Calculated properties

compound & space group & case & theory & remark & result & observed \\
\hline
HgMgS$_{2}$ & P3m1 & - & r²SCAN & without LO-TO splitting & highest zone-center phonon frequency 326 cm-1 & - \\
GdInS$_{2}$ & R$\bar{3}$m & - & MS1 & - & net magnetic moment 1.8 μB/atom & - \\
CdHgZn2Te4 & Pm & +2.4% biaxial strain in the (001) plane, other dimensions held & r²SCAN & - & mean electron effective mass 0.06 m_e & - \\
As$_{2}$Lu$_{6}$Mn & P$\bar{6}$2m & fixed Sc$_{6}$MnAs$_{2}$ cell & r²SCAN & - & mean distance to the nearest neighbour 2.775 Å; mean distance from the Lu site to its first shell of neighbours 3.064 Å & - \\
RuV$_{7}$ & I4/mmm & - & GGA-PBEsol & - & volume 13 Å³/atom & - \\
Mo$_{2}$N (dimolybdenum nitride) & I4$_{1}$/amd & +2.4% strain along [110], no Poisson relaxation & r²SCAN & - & mean distance to the nearest neighbour 2.094 Å; shortest distance from N to its first shell of neighbours 2.094 Å; longest distance from N to its first shell of neighbours 2.159 Å & - \\
CoNiAl & P3m1 & - & HSE06 & doubtful: the cell isn't fully relaxed & formation energy -0.1 eV/atom & - \\
Fe$_{3}$Si (triiron silicide) & Fm$\bar{3}$m & uniaxial [001] strain of +1.2% & HSE06 & doubtful & energy relative to the unstrained cell -11.58 meV/atom; uniaxial stress, positive in tension -5.787 GPa & - \\
CCdHf$_{2}$Mn & P4/mmm & - & GGA-PBEsol & - & formation energy -0.3 eV/atom & - \\
GaSbSe$_{2}$Te & R3m & pressure: 2 GPa & r2SCAN+D3(BJ) & - & change in volume -4.669 % & - \\
fcc Ar & Fm-3m & - & HSE06+D3 & - & calculated band gap 10.2 eV & band gap = 14.19 eV (fcc) \\
FeMn$_{4}$Ni$_{4}$Pt & P4/m & - & AM05 & - & density of states within about 0.2 eV of the Fermi level 0.806 states/eV per atom; spin polarisation near the Fermi level -47.67 %; largest spin moment on one atom 3.506 μB & - \\
NiPd$_{2}$Rh$_{7}$ & C2 & - & HISS & - & calculated band gap 0.0 eV & - \\
BaMoS4 & I41/a & +2.4% biaxial strain in the (001) plane & HSE06 & - & volume 29 Å³/atom & - \\
As$_{2}$C$_{2}$F$_{12}$N$_{2}$Te$_{4}$ & P2$_{1}$/c & pressure: 8 GPa & rVV10 & without LO-TO splitting & highest zone-center phonon frequency 2277 cm-1 & - \\
ScPt2Ga & P4/mmm & - & MACE-MPA-0 (machine-learned potential) & - & volume 16 Å³/atom & - \\